amorphous SiO2 with 4.1 OH per nm², reaction Mo(CO)6 → Mo(CO)5* + CO at a full inhibitor layer of benzotriazole (bound by benzotriazole + OH* → C6H4N3* + H2O; 2.1 per nm²), less one molecule per cell,, 1.45 nm² cell, gas at 10 Pa by transition-state theory on ωB97M-V//r2SCAN+rVV10 (remark: not checked against measurements; one patch of a glass that a learned potential made; the reference layer relaxed to a lower form; the slab has a lower form; with estimated vibrations) -> activation energy of the reaction from the adsorbed state, from the local Arrhenius slope at 250 °C 1.25 eV, log10 of the rate constant from the adsorbed state in s⁻¹ at 250 °C 0.8, log10 of the rate constant of the reverse reaction in s⁻¹ at 250 °C 5.7, activation energy from the local Arrhenius slope for gaseous product desorption at 250 °C 0.20 eV, log10 k in s⁻¹ for the product desorption step at 250 °C 11.6, log10 of the reaction probability at 250 °C -10.6
non-crystalline Si3N4 with 4.3 surface NH2 and 4.3 surface NH per square nanometer, reaction phenol → OPh* + H* (by O-H scission, opening one of the surface's Si-N bonds), 1.16 nm² surface unit cell, gas-phase pressure of 10 Pa by transition-state theory on HSE06-D3(BJ)//r2SCAN+rVV10 (remark: r2SCAN+rVV10 missed its lab check on sticking probabilities; its edge-sharing tetrahedra may be unusually reactive; one patch of a glass that a learned potential made; the slab has a lower form) -> activation energy of the reaction from the adsorbed state, from the local Arrhenius slope at 250 °C 1.25 eV, log10 of the rate constant from the adsorbed state in s⁻¹ at 250 °C 0.6, log10 of the rate constant of the reverse reaction in s⁻¹ at 250 °C -1.5, log10 of the one-way (forward) rate per site in s⁻¹ at 250 °C, with no reverse reaction -2.2